Computed values

Calculations on the (11-20) surface of TaWC (P3m1) (4.6 Å film) with DFT (PBEsol) yield an average nearest-neighbour interatomic distance of 2.072 angstrom, a separation of the film's two opposite outermost atomic planes of 3.072 angstrom and a minimum distance between any two atoms of 2.036 angstrom.

Calculations on Bi2O3(0001) surface (No. 167) (4.6 Å slab) with DFT (PBEsol) yield an average nearest-neighbour interatomic distance of 2.165 angstrom, a separation of the film's two opposite outermost atomic planes of 3.871 angstrom and a minimum distance between any two atoms of 2.139 angstrom.

With PBE+D3(BJ), we obtain for a freestanding sheet of TlGaSeTe (No. 186) (thickness 1 layer) an average nearest-neighbour interatomic distance of 2.656 angstrom, a vertical distance between the top and bottom atoms of 5.305 angstrom and a lattice parameter a of 4.063 angstrom.

With DFT (PBEsol), we obtain for CoPdGe(100) surface (No. 129) (7.1 Å slab) an average nearest-neighbour interatomic distance of 2.400 angstrom, a separation of the film's two opposite outermost atomic planes of 5.611 angstrom and a minimum distance between any two atoms of 2.348 angstrom.

Calculations on PaBr4(101) surface (No. 141) (11.8 Å slab) with DFT (PBEsol) yield an average nearest-neighbour interatomic distance of 2.780 angstrom and a minimum distance between any two atoms of 2.654 angstrom.

With DFT (PBEsol), we obtain for the (010) surface of Ni2GeSi (Pmc21) (16.9 Å film) an average nearest-neighbour interatomic distance of 2.286 angstrom, a separation of the film's two opposite outermost atomic planes of 15.43 angstrom and a minimum distance between any two atoms of 2.216 angstrom.

With DFT (PBE), we obtain for the (001) surface of alpha-cristobalite SiO2 (P41212) (7.1 Å film) an average nearest-neighbour interatomic distance of 1.599 angstrom, a separation of the film's two opposite outermost atomic planes of 6.319 angstrom and a minimum distance between any two atoms of 1.533 angstrom.

Calculations on the (10-10) surface of hcp Ir (P63/mmc) (14.3 Å film) with DFT (PBE) yield an average nearest-neighbour interatomic distance of 2.692 angstrom, a separation of the film's two opposite outermost atomic planes of 12.40 angstrom and a minimum distance between any two atoms of 2.649 angstrom.

With DFT (PBE), we obtain for the (110) surface of TaNbRu2 (P4/mmm) (4.3 Å film) an average nearest-neighbour interatomic distance of 2.617 angstrom, a separation of the film's two opposite outermost atomic planes of 2.126 angstrom and a minimum distance between any two atoms of 2.605 angstrom.

With PBE+D3(BJ), we obtain for a freestanding sheet of BiSb3Te6 (No. 6) (thickness 1 layer) an average nearest-neighbour interatomic distance of 3.020 angstrom, a vertical distance between the top and bottom atoms of 7.476 angstrom, a lattice parameter a of 4.263 angstrom and a unit-cell edge length b of 7.396 angstrom.

Calculations on a (11-20) slab of TlPb (~10 Å slab cut parallel to {110} of the cubic parent structure, with Cd occupying the outermost Pb sites) with DFT (LDA) yield an average nearest-neighbour interatomic distance of 3.160 angstrom, a vertical distance between the top and bottom atoms of 8.170 angstrom and a substituent–host NN distance in the slab of 3.069 angstrom.

With PBE+D3(BJ), we obtain for a freestanding sheet of V2TaAsS6 (No. 8) (2 monolayers) an average nearest-neighbour interatomic distance of 2.264 angstrom, a vertical distance between the top and bottom atoms of 11.06 angstrom and an average layer-to-layer distance of 6.819 angstrom.

Calculations on a freestanding sheet of Ti4S4TeSe3 (No. 156) (thickness 1 layer) with PBE+D3(BJ) yield an average nearest-neighbour interatomic distance of 2.466 angstrom, a vertical distance between the top and bottom atoms of 3.284 angstrom and a lattice parameter a of 6.887 angstrom.

Calculations on the (010) surface of In3GaP4 (Cm) (4.1 Å film) with DFT (r2SCAN) yield an average nearest-neighbour interatomic distance of 2.390 angstrom, a separation of the film's two opposite outermost atomic planes of 3.050 angstrom and a minimum distance between any two atoms of 2.289 angstrom.

With DFT (PBE), we obtain for In2NP(11-20) surface (No. 156) (9.7 Å slab) an average nearest-neighbour interatomic distance of 2.247 angstrom, a separation of the film's two opposite outermost atomic planes of 8.817 angstrom and a minimum distance between any two atoms of 2.080 angstrom.

With DFT (PBE), we obtain for the (0001) surface of Ti (P6/mmm) (7.5 Å film) an average nearest-neighbour interatomic distance of 2.706 angstrom, a separation of the film's two opposite outermost atomic planes of 5.339 angstrom and a minimum distance between any two atoms of 2.640 angstrom.